Simulation summary

Q: What does PBEsol give for NbAu3 (Pmmn)?
A: The E$_{f}$ is -0.12 eV/atom.

Task: estimate the LDA result for Al$_{2}$CS (P$\bar{4}$m2, No. 115).
Answer: E$_{f}$ -0.61 eV/atom

Task: estimate the PBEsol result for GaV$_{2}$C (R3m, No. 160).
Answer: E$_{f}$ -0.59 eV/atom

Task: estimate the LDA result for W3P2N (R32).
Answer: E$_{f}$ -0.28 eV/atom

Q: What does r2SCAN give for PdTaGe (P$\bar{6}$2m, No. 189)?
A: The E$_{f}$ is -0.33 eV/atom.

Task: estimate the vdW-DF3-opt2 result for Ga$_{5}$Hf (Cmmm, No. 65).
Answer: E$_{f}$ -0.16 eV/atom

Q: What does LDA give for PdMoTi$_{2}$ (P4/mmm, No. 123)?
A: The E$_{f}$ is -0.47 eV/atom.

Q: What does r2SCAN give for TaInBa$_{2}$O$_{6}$ (Fm$\bar{3}$m, No. 225)?
A: The E$_{f}$ is -2.98 eV/atom.